Compound & Space group & Case & Method & Remark & Result & lab value \\
\hline
Li4ScIn3Te8 & C2/m & - & PET-OMAD-S (machine-learned potential) & - & bulk modulus 39 GPa & - \\
alpha-Sn(311) surface & Fd$\bar{3}$m & 5.9 Å film with H-terminated surfaces & PBEsol+D3(BJ) & - & theoretical smallest direct gap 1.310 eV & bulk Sn (α (gray tin), Fd-3m): band gap 0.0 eV (zero-gap) \\
MgMoN2 & P63/mmc & Ge substituting for N, 1 in 16 & HSE06 & - & theoretical widest gap near the Fermi level 0.341 eV; theoretical gap between filled and empty levels 0.000 eV & - \\
Hf$_{2}$MoRu(110) surface & P4/mmm & t$_{film}$ = 11.4 Å & HSE06 & - & theoretical band gap 0.00 eV & - \\
Ti4IrCu & P4/mmm & (110) surface, 4.2 Å film & HSE06 & doubtful: it includes the strain energy of another functional's geometry & surface energy 2.20 J/m² & - \\
MgAlInSnO$_{6}$ & R3 & - & PBEsol & - & formation energy -2.23 eV per atom & - \\
Li$_{2}$SrAsH(100) surface & Cmcm & t$_{film}$ = 8.4 Å & SG4 & - & surface energy 0.73 J/m² & - \\
BaV2O6 & C2/m & neutral O vacancy (site 3 of 3), 27-atom cell, from the pure elements & r²SCAN & doubtful: it includes the strain energy of another functional's geometry & formation energy 4.57 eV & - \\
Na2PdH6 & Fm-3m & (111) surface, 16.7 Å film & PBEsol & - & electron affinity 2.71 eV & - \\
Cd3Zn2S3Te2 & Cm & (010) surface, 8.3 Å film & vdW-DF2 & doubtful: it includes the strain energy of another functional's geometry & surface energy 0.31 J/m² & - \\
ScZr$_{9}$In$_{2}$ & P4/mmm & neutral zirconium vacancy (VZr) (site 3 of 4), supercell size: 24 atoms & rSCAN & - & density of states within about 0.4 eV of the Fermi level 1.054 states/eV per atom & - \\
TiHfCN(110) surface & P4/mmm & t$_{film}$ = 11.0 Å & PBEsol & - & work function 3.08 eV & - \\